Calculated properties

GaZn4Cu3Ni2 (space group P4/mmm, tetragonal), (111) surface, spin-restricted
functional: r²SCAN
surface energy: 1.48 J/m²

ReB2-type WB2, (20-21) surface
functional: r²SCAN
surface energy: 3.41 J/m²

Sn4Pd (space group Ccce, orthorhombic), (130) surface
functional: r²SCAN
surface energy: 0.54 J/m²

AgGeSbS3 (space group P2_1/c, monoclinic), (101) surface
functional: r²SCAN
surface energy: 0.19 J/m²

Mg2Rh3Sb (space group R-3m), (01-12) surface
functional: GGA-PBEsol
surface energy: 1.38 J/m²

α-As2Te3, (401) surface
functional: r2SCAN+rVV10
surface energy: 0.23 J/m²

RhRuZrY4N (space group Cc, monoclinic), (110) surface
functional: r²SCAN
surface energy: 1.31 J/m²

V6Ni4Bi2Ag3NaO24 (space group P-1, triclinic), (1-10) surface
functional: r2SCAN+U
remark: perhaps lowered by a distortion
surface energy: 0.62 J/m²